Q: What does HSE06+D3(BJ) give for WMo$_2$S$_5$Te (space group Cm, No. 8)?
A: The m$_e$* is 0.49 m_e.

Q: What does TASK give for RbGaPH (space group P3m1, No. 156)?
A: The m$_e$* is 0.19 m_e.

Task: estimate the LDA result for AuBiW$_2$O$_8$ (space group I$\bar{4}$, No. 82).
Answer: m$_e$* 0.98 m_e

Q: What does PBEsol give for Sn$_2$CN$_4$ (space group Aea2, No. 41)?
A: The m$_e$* is 0.60 m_e.

Task: estimate the r2SCAN+D3(BJ)-ATM result for CsRb3AuICl2 (space group Pm).
Answer: m$_e$* 0.79 m_e

Q: What does N12 give for TiSiO$_4$ (space group Cmmm, No. 65)?
A: The m$_e$* is 0.94 m_e.

Task: estimate the TASK result for Ba$_2$SrO$_3$ (space group Immm, No. 71).
Answer: m$_e$* 0.52 m_e

Q: What does r²SCAN give for GeSnTeSe (space group Cm)?
A: The m$_e$* is 0.17 m_e.